Computed values

## Sc2In2AlN5 [C2/m], +1.5% uniaxial strain along [010], other dimensions held
PBEsol results
conduction-band effective mass: 0.53 m_0